crystal	symmetry	system	method	remark	result
BaMoO$_{6}$SrZn	F-43m	1/1 superlattice	DFT (LDA)	doubtful	orientationally averaged effective hole mass (harmonic average) 0.709 m₀
AsGa$_{3}$P$_{2}$	Cm	-	MS2	-	orientationally averaged effective hole mass (harmonic average) 0.235 m₀
ordered Cd$_{0.25}$Mg$_{0.25}$Zn$_{0.5}$Se	P-42m	-	GLLB-SC	-	orientationally averaged effective hole mass (harmonic average) 0.352 m₀
NaLiBi2Te4	I-4m2	1 + 1 superlattice	AM05	doubtful: the gap is so narrow that the bands may be inverted	orientationally averaged effective hole mass (harmonic average) 0.553 m₀
ordered Sn$_{0.5}$Ge$_{0.5}$Se$_{0.5}$Te$_{0.25}$S$_{0.25}$	Pm	1/1 superlattice	rVV10	-	orientationally averaged effective hole mass (harmonic average) 0.478 m₀
Al4P3As	Amm2	-	DFT (PBE)	-	orientationally averaged effective hole mass (harmonic average) 0.306 m₀; Voigt–Reuss–Hill shear modulus 45.26 GPa; Hill Young's modulus E$_{H}$ 113.9 GPa; highest zone-center phonon frequency of the computed cell 417.5 cm⁻¹; Poisson's ratio (Hill) 0.259; empirical-model Hv 6.834 GPa
hexagonal Gd$_{2}$O$_{3}$	P-3m1	-	RPBE+U	-	orientationally averaged effective hole mass (harmonic average) 0.899 m₀; maximum spin magnetic moment on a single atom 6.833 μB
ordered SrZr$_{0.5}$Ti$_{0.5}$O$_{3}$	P4/mmm	2/2 superlattice	DFT (r2SCAN)	doubtful	orientationally averaged effective hole mass (harmonic average) 1.415 m₀
Hf2SiGeO8	Cmmm	2 + 2 superlattice	DFT (PBE)	-	orientationally averaged effective hole mass (harmonic average) 1.992 m₀
ordered Na$_{0.5}$Li$_{0.5}$Ta$_{0.5}$Nb$_{0.5}$O$_{3}$	R3	1/1 superlattice	DFT (PBE)	-	orientationally averaged effective hole mass (harmonic average) 2.478 m₀
rock-salt ClCs	-	-	DFT (r2SCAN)	doubtful	orientationally averaged effective hole mass (harmonic average) 2.155 m₀
ordered Sn$_{0.25}$Ge$_{0.75}$Te$_{0.5}$Se$_{0.5}$	Pm	-	rev-vdW-DF2	-	orientationally averaged effective hole mass (harmonic average) 0.433 m₀
ordered Sc$_{0.5}$Al$_{0.25}$Ga$_{0.25}$N	P2/m	2/2 superlattice	DFT (PBE)	-	orientationally averaged effective hole mass (harmonic average) 0.419 m₀
InGaPAs	Pmm2	1 + 1 superlattice	DFT (PBEsol)	doubtful: the gap is so narrow that the bands may be inverted	orientationally averaged effective hole mass (harmonic average) 0.063 m₀
Al$_{2}$AsB$_{2}$N$_{2}$P	P3m1	2/2 superlattice	RPBE	-	orientationally averaged effective hole mass (harmonic average) 0.329 m₀
TiSnSe4	I-4	1 + 1 superlattice	PW91	-	orientationally averaged effective hole mass (harmonic average) 0.686 m₀
tetragonal perovskite O$_{3}$PbTi	-	-	mBJ	-	orientationally averaged effective hole mass (harmonic average) 0.704 m₀
AlGa$_{4}$InP$_{6}$	P3m1	1/1 superlattice	DFT (PBEsol)	-	orientationally averaged effective hole mass (harmonic average) 0.299 m₀
Ca4AsPO	P4/mmm	2 + 2 superlattice	DFT (PBEsol)	-	orientationally averaged effective hole mass (harmonic average) 0.351 m₀
CsKPtC2	P2/c	2 + 2 superlattice	DFT (PBE)	doubtful	orientationally averaged effective hole mass (harmonic average) 0.510 m₀
ordered Cd$_{0.5}$Mg$_{0.25}$Zn$_{0.25}$Te	I-4	1/1 superlattice	DFT (PBE)	-	orientationally averaged effective hole mass (harmonic average) 0.233 m₀
ClCsI$_{2}$Sn	Pmmm	-	DFT (PBEsol)	-	orientationally averaged effective hole mass (harmonic average) 0.328 m₀
Tl2TeCl6	Fm-3m	-	DFT (LDA)	doubtful	orientationally averaged effective hole mass (harmonic average) 5.822 m₀
Cl$_{8}$HfSn	P-1	2/2 superlattice	PBE+D3(BJ)	doubtful	orientationally averaged effective hole mass (harmonic average) 2.091 m₀